{"formula": "Cd₄Ca₃", "sg": "Immm, orthorhombic", "xc": "optB88-vdW", "E_form [eV atom⁻¹]": -0.39}